DFT results

According to N12, 211 MAX phase AlHf$_2$C has a lowest optical phonon at the zone centre (negative if imaginary) of 55.23 cm⁻¹.

At the PET-OMat-S (machine-learned potential) level, Lu4GeAsSe2 (P2/m) shows a lowest optical phonon at the zone centre (negative if imaginary) of 64.89 cm⁻¹.

At the PET-MAD-S 1.6 (machine-learned potential) level, orthorhombic W$_3$V$_2$Nb$_3$ (Immm, orthorhombic) shows a lowest optical phonon at the zone centre (negative if imaginary) of 76.47 cm⁻¹.

At the vdW-DF-cx level, orthorhombic chlorine (Cl) (Cmce, orthorhombic) shows a lowest optical phonon at the zone centre (negative if imaginary) of 12.33 cm⁻¹.

At the CHGNet 0.3.0 (machine-learned potential) level, niccolite (nickel arsenide) ((0001)-plane biaxial strain: +2.25%) shows a lowest optical phonon at the zone centre (negative if imaginary) of 47.43 cm⁻¹.

According to Stillinger-Weber (force field), trigonal Zn$_2$Cd$_4$S$_3$Te$_3$ (P3m1, trigonal) has a lowest optical phonon at the zone centre (negative if imaginary) of 33.51 cm⁻¹.

According to r²SCAN, Nb5WCr4 (P4/mmm) has a lowest optical phonon at the zone centre (negative if imaginary) of 38.41 cm⁻¹.

According to GGA-PBEsol, hexagonal Zr$_6$SiP$_2$ (P$\bar{6}$2m, hexagonal) has a lowest optical phonon at the zone centre (negative if imaginary) of 114.4 cm⁻¹.

According to r²SCAN, Pd2GaPb3 (Fmm2) has a lowest optical phonon at the zone centre (negative if imaginary) of 33.80 cm⁻¹.

At the GGA-PBEsol level, hexagonal plutonium trichloride (PuCl$_3$) (P6$_3$/mmc, hexagonal) shows a lowest optical phonon at the zone centre (negative if imaginary) of 36.34 cm⁻¹.

At the GGA-PBEsol level, cubic Ni$_3$SnS$_4$ (P$\bar{4}$3m, cubic) shows a lowest optical phonon at the zone centre (negative if imaginary) of 83.74 cm⁻¹.

According to GGA-PBEsol, trigonal BeCaSbH (P3m1, trigonal) has a lowest optical phonon at the zone centre (negative if imaginary) of 156.2 cm⁻¹, a mean electronic relative permittivity of 10.65 and a long-wavelength refractive index (mean over directions) of 3.264.